First-principles data

crystal; symmetry; system; method; remark; result
InGa5Al2As8; C2; at 1.5 GPa; DSH; -; calculated direct band gap 1.782 eV
ordered Mg₀.₅Zn₀.₅Al₂Se₄; R3m, No. 160; -; MACE-MPA-0 (machine-learned potential); -; "Hill shear modulus 22.10 GPa; polycrystalline Young's modulus (Hill) 59.58 GPa; single-crystal elastic constant C11 110.7 GPa; single-crystal elastic constant C12 48.42 GPa; single-crystal elastic constant C13 39.44 GPa; single-crystal elastic constant C33 112.5 GPa"
Ag₃SeO₃F₃; R3, No. 146; -; r²SCAN; -; "lattice parameter a 5.430 Å; unit-cell parameter c 16.80 Å; ρ_calc 5.896 g/cc; average nearest-neighbour interatomic distance 2.029 Å"
Li₂SrAsP; I4mm, No. 107; -; PBEsol; -; E_form -0.84 eV atom⁻¹
Co₂Cu₃Ni₃; Pm, No. 6; -; TASK; -; magnetic moment 0.69 μB per atom
Mo4Co2NiRu; Pmm2; -; PBEsol; -; bulk modulus B 281 GPa
ordered In₀.₄Ga₀.₆P₀.₈Sb₀.₂; R3m, No. 160; -4.5% strain along [112̄0], no Poisson relaxation; PBEsol; -; "strain energy per atom 19.24 meV per atom; uniaxial normal stress (compression negative) -5.958 GPa"
K₂TaAlO₆; P4/mmm, No. 123; P4/mmm-type order, 67% pairs of dissimilar atoms; TM; doubtful: it includes the strain energy of another functional's geometry; energy relative to the ordered Fm3̄m structure 18.77 meV per atom